Calculated properties

H₃PO₄-mediated Zr–O bond scission in the ZrO₂ model cluster Zr(OH)₃-OZr(OH)₃ in water, explicit solvation +1 H₂O, etchant 1 mol·L⁻¹, initial binding of the incoming group at the metal | PBE0-D3(BJ)/SMD//B3LYP-D4 (remark: this method missed its lab check; the change with temperature is unreliable; the metal has fewer neighbors than in many solids, so may react far more easily than its film; the metal may hold too few waters; ωB97M-V's barriers on metals are below measured ones; forms with a further bridge, which can be much lower, were left out) | log10(k_Eyring/s⁻¹) per bond at 80 °C with 1 mol/L etchant: 5.1 | log10(k_Eyring/s⁻¹) per bond at 160 °C with 1 mol/L etchant: 6.2
the aqueous cleavage of the Ga-N bond of Ga(OH)2(H2O)-NH2 (a cluster model of GaN) by acid hydrolysis with H3O⁺, 3 further explicit waters, etchant at 1 mol/L, hydrolysis | ωB97M-V/C-PCM//B3LYP-D4 (remark: this method missed its lab check; the change with temperature is unreliable; the metal has fewer neighbors than in many solids, so may react far more easily than its film; the metal may hold too few waters; ωB97M-V's barriers on metals are below measured ones) | log10(k_Eyring/s⁻¹) per bond at 80 °C with 1 mol/L etchant: 5.4
Ge-Si bond oxidation by H₂O₂(aq) (SiGe under native oxide, cluster model Ge(OSiH₃)(SiH₃)₂-SiH₃), 3 extra explicit H2O, [etchant] = 1 M, multistep oxidation pathway | ωB97M-V/C-PCM//B3LYP-D4 (remark: this method missed its lab check; ωB97M-V's barriers for Ge and SiGe are far above those from measured etch rates) | log10(k_Eyring/s⁻¹) per bond at 25 °C with 1 mol/L etchant: -5.2
cleavage of the Si–C bond in Si(OH)F₂-CH₂SiH₃ (model cluster for SiC or SiCO) by aqueous NH₂O⁻, 3 added explicit waters, c(etchant) = 1 mol/L, along the associative path | ωB97M-V/C-PCM//B3LYP-D4 (remark: this method missed its lab check; the change with temperature is unreliable) | log10(k_Eyring/s⁻¹) per bond at 80 °C with 1 mol/L etchant: -5.4
hydrolytic cleavage of the Si-O bond in aqueous Si(CH₃)₂(OH)-OH (a cluster representing a low-k OSG dielectric), pure water, 3 explicit water molecules added, via the associative pathway | DLPNO-CCSD(T)/CBS//B3LYP-D4 plus ωB97M-V/SMD solvation (remark: this method missed its lab check; the change with temperature is unreliable) | log10 k (Eyring, per bond, k in s⁻¹, 80 °C, pure water): -10.4 | log10 k (Eyring, per bond, k in s⁻¹, 160 °C, pure water): -7.9
HF-mediated Cd–S bond scission in the CdS model cluster Cd(OH)(H₂O)₂-SH in water, 3 added explicit waters, c(etchant) = 1 mol/L, via initial addition of the new group to the metal | ωB97M-V/C-PCM//B3LYP-D4 (remark: this method missed its lab check; the change with temperature is unreliable; the metal has fewer neighbors than in many solids, so may react far more easily than its film; the metal may hold too few waters; ωB97M-V's barriers on metals are below measured ones) | log10(k_Eyring/s⁻¹) per bond at 80 °C with 1 mol/L etchant: 2.3
the aqueous cleavage of the Si-O bond of Si(OH)2F-OH by H3PO4 with H3O⁺, 3 further explicit waters, etchant at 1 mol/L, its parts already together, associative path | ωB97M-V/C-PCM//B3LYP-D4 (remark: this method missed its lab check; the change with temperature is unreliable) | per-bond log10 TST rate (rate in s⁻¹) for 1 M preassociated etchant at T = 80 °C: 2.6 | per-bond log10 TST rate (rate in s⁻¹) for 1 M preassociated etchant at T = 160 °C: 2.5
NH₃-assisted water attack on BF₂–OSi(OH)₃ with B–O bond rupture in the aqueous phase (molecular model of borosilicate glass), 3 added explicit waters, c(etchant) = 1 mol/L, along the associative path | r2SCAN-D4/SMD//B3LYP-D4 (remark: this method missed its lab check; the change with temperature is unreliable; rough, as its top isn't a saddle) | log10(k_Eyring/s⁻¹) per bond at 80 °C with 1 mol/L etchant: 2.0
Si–F bond cleavage in Si(OH)₃-F by H2O in aqueous solution, pure water, 2 explicit water molecules added, via the associative pathway | PBE0-D3(BJ)/SMD//B3LYP-D4 (remark: this method missed its lab check; the change with temperature is unreliable) | log10 k (Eyring, per bond, k in s⁻¹, 80 °C, pure water): 0.2 | log10 k (Eyring, per bond, k in s⁻¹, 160 °C, pure water): 0.8
the aqueous cleavage of the Hf-N bond of HfF3-NH2 (a cluster model of the oxidised surface of a nitride of Hf) by HF, 3 further explicit waters, etchant at 1 mol/L, a path on which the metal first binds the new group | DLPNO-CCSD(T)/CBS//B3LYP-D4 plus ωB97M-V/SMD solvation (remark: this method missed its lab check; the change with temperature is unreliable; the metal has fewer neighbors than in many solids, so may react far more easily than its film; the metal may hold too few waters; ωB97M-V's barriers on metals are below measured ones) | log10(k_Eyring/s⁻¹) per bond at 80 °C with 1 mol/L etchant: 5.9
Si–O bond cleavage by aqueous H₂PO₄⁻ in the low-k organosilicate cluster model Si(OSiH₃)(CH₃)₂-OSiH₃, 3 added explicit waters, c(etchant) = 1 mol/L, along the associative path | LC-ωPBE-D3(BJ)/SMD//B3LYP-D4 (remark: this method missed its lab check; the change with temperature is unreliable) | log10(k_Eyring/s⁻¹) per bond at 80 °C with 1 mol/L etchant: -1.4 | log10(k_Eyring/s⁻¹) per bond at 160 °C with 1 mol/L etchant: -0.7
the aqueous cleavage of the Si-O bond of SiF3-OZr(OH)3 (a cluster model of a silicate of Zr) by HF, 3 further explicit waters, etchant at 1 mol/L, associative path | r2SCAN-D4/SMD//B3LYP-D4 (remark: this method missed its lab check; the change with temperature is unreliable; the metal has fewer neighbors than in many solids, so may react far more easily than its film; the metal may hold too few waters; forms with a further bridge, which can be much lower, were left out) | log10(k_Eyring/s⁻¹) per bond at 80 °C with 1 mol/L etchant: 7.7
cleavage of the Si-N bond in Si(OH)₃-NHSiH₃ (a Si3N4 model cluster) by aqueous F⁻, 6 added explicit waters, c(etchant) = 1 mol/L, along the associative path | LC-ωPBE-D3(BJ)/SMD//B3LYP-D4 (remark: this method missed its lab check; the change with temperature is unreliable; ωB97M-V's Si-N barriers are far below those from measured etch rates) | log10(k_Eyring/s⁻¹) per bond at 80 °C with 1 mol/L etchant: 4.0
the aqueous cleavage of the Si-O bond of SiF3-OSiH3 (a cluster model of SiO2) by HF2⁻, no further explicit waters, etchant at 1 mol/L, associative path | r2SCAN-D4/SMD//B3LYP-D4 (remark: this method missed its lab check; the change with temperature is unreliable; with so few waters the barrier may be far off) | log10(k_Eyring/s⁻¹) per bond at 80 °C with 1 mol/L etchant: 4.6
water-induced Si–F bond scission in the Si(SiH₃)₃–F cluster model of post-halogen-etch Si in aqueous media, no added explicit water, 1 mol L⁻¹ etchant, direct reaction path bypassing any adduct | ωB97M-V/C-PCM//B3LYP-D4 (remark: this method missed its lab check; the change with temperature is unreliable) | log10 k (Eyring, per bond, k in s⁻¹, 80 °C, pure water): -7.3 | log10 k (Eyring, per bond, k in s⁻¹, 160 °C, pure water): -4.4
aqueous-phase H₂O₂/NH₃ oxidation of the Si–Si bond in a Si(SiH₃)₂F-SiH₃ cluster representing silicon, nonconcerted oxidation, 3 additional explicit H₂O, 1 M preformed etchant complex | ωB97M-V/C-PCM//B3LYP-D4 (remark: this method missed its lab check; the change with temperature is unreliable) | per-bond log10 TST rate (rate in s⁻¹) for 1 M preassociated etchant at T = 80 °C: 5.7